At the r2SCAN+rVV10 level, one Li atom on a free-standing trigonal-prismatic (1H) WS₂ monolayer lacking one S atom in the upper face and the S atom directly beneath it (remark: not checked against measurements; the path crosses beside the opening) shows a cross-layer diffusion barrier starting at the landing site of 5.10 eV. At the HSE06 on r2SCAN geometries level, S on As's site at the Ga core of the 30° Shockley partial in GaAs (F-43m) (Burgers vector 1/6⟨112⟩, line along ⟨110⟩, glide plane (111), core structure: glide set, with its core atoms paired along the line, one defect per 16.0 Å of line) (remark: the same calculation in r2SCAN missed its lab check in Si; includes the potential of a charged line, which depends on the cell) shows a dislocation binding energy for a Fermi level 0.42 eV above the valence band maximum, positive if attractive of 0.47 eV and a dislocation binding energy for a Fermi level 1.27 eV above the valence band maximum, positive if attractive of 0.47 eV. According to PBEsol ΔSCF on r2SCAN+rVV10 geometries, a Cl atom (in Cl2HMoO2; bonded to Mo; accepting an H bond from O; one of 2 alike) of the adsorbed product of the step O-MoOCl3* + H2O → O-MoOCl2(OH)* + HCl (earlier: MoOCl4 binds at O-H and loses Cl as HCl) on (101) face of alpha-cristobalite SiO₂ carrying 4.9 hydroxyls per square nanometre as single silanols (adsorption density 0.61 nm⁻²) (remark: not checked against measurements; the product may have lower forms) has a Cl 2p3/2 core-level shift with respect to Mo-bound Cl in gaseous MoOCl₄ of -1.37 eV. At the LAK on r2SCAN geometries level, an O atom (bonded to 2 Ga and 1 Zn; to 1 In and 2 Ga without the defect; 2.89 Å from the defect) at interstitial H (charge -1; as a hydroxyl; nearest metals Zn at 2.5 Å, In at 2.5 Å, In at 2.6 Å, Zn at 2.6 Å and In at 3.6 Å) in low-density a-InGaZnO₄ model with ρ = 5.24 g·cm⁻³ (remark: such values missed their lab check; a learned potential made the glass; metals trap two of the electrons, and in HSE06 such forms are almost never as stable as charge +1; includes a lasting rearrangement of the glass) shows a ¹⁷O quadrupolar coupling constant C_Q of 4.96 MHz. At the LDA level, wurtzite GaN with Ca on 8.33% of the cation sites and Zr on 8.33% of the cation sites ((0001) film at +2% biaxial strain, one quasi-random Ga40Ca4Zr4N48 cell, single domain) (remark: not checked against measurements) shows a C11 of 274 GPa, a C12 of 115 GPa, a C13 of 104 GPa, a C33 of 263 GPa and a C44 of 83 GPa. At the rev-vdW-DF2 level, the reaction C2H5* → CH3* + CH2* on N-terminated ε-TaN(10-11) (remark: this method missed its lab check) shows an energy barrier for the surface reaction from the adsorbed initial state of 1.29 eV. According to r2SCAN+rVV10, the etch step (*Ge)2(*SiCl)SiCl + HCl(g) → (*Ge)(*SiCl)SiCl2 + *GeH (HCl breaking the Si-Ge back bond; Ge in place of two of the site's Si neighbours) on Cl-terminated Si(100)-(2×1) (one Cl per dimer atom) (A_cell = 1.18 nm²) (remark: not checked against measurements) has a reactant adsorption energy (negative if bound) of -0.17 eV and an E_rxn (product minus isolated reactants) of 0.25 eV. According to HSE06-D3//r2SCAN+rVV10, NF₃ on the bare p(2×2)-reconstructed Ge(100) surface with buckled dimers (not dissociated, surface concentration 0.78E14 cm-2) (remark: the same calculation in r2SCAN+rVV10 missed its lab check; at best metastable, as a reacted form is lower in r2SCAN+rVV10) has an energy of adsorption, negative when adsorption is favorable of -0.19 eV. At the PBEsol level, anatase TiO2 with 1 Ga for Ti and 1 P for Ti in 16 formula units (lowest arrangement found, stress-free, space group P1, the ideal anatase cell's axes a ≤ b) (remark: not checked against measurements) shows an a of 3.724 Å, a unit-cell edge length b of 3.800 Å, a cell length c of 9.656 Å, a V/Z of 34.15 Å³ and a max(abs(α − 90°), abs(β − 90°), abs(γ − 90°)) of 0.2 degrees. At the r2SCAN with HSE06 band edges level, an Ir-on-Hf substitution in monoclinic hafnium oxide (P2₁/c, #14) (μi = μi(pure element) for every species) (remark: not checked against measurements) shows a ΔHf (EF = E_VBM + Eg/2) of 10.29 eV and a favoured charge state with the Fermi energy at the middle of the band gap of -1 e. According to optB88-vdW//rev-vdW-DF2, the reaction Cu(hfac)(cod)* → Cu(cod)* + hfac* on Cu(111) (cod: 1,5-cyclooctadiene, hfac: hexafluoroacetylacetonate) (remark: the same calculation in rev-vdW-DF2 missed its lab check; no saddle was found on the path) has a proposed-path barrier height above the adsorbed initial state of 0.18 eV and a maximum energy along the proposed reaction path, relative to the gas-phase reactant of -1.17 eV. According to PBE0-D3(BJ)/SMD//B3LYP-D4, Si-O scission by HF with HOAc (aqueous, SiO₂ modeled as the cluster Si(OSiH₃)(OH)₂-OSiH₃) (1 M pre-complexed etchant, +3 explicit H2O, associative route) (remark: this method missed its lab check; in ωB97M-V/SMD it lies below a neighboring minimum, so is no barrier from that side) has a free energy of the hydrogen-transfer transition state TS2 with respect to the isolated reactants at 25 °C of 38.4 kJ/mol and a G(TS3, Si-O breaking) − ΣG(isolated reactants) at 25 °C of 40.4 kJ/mol.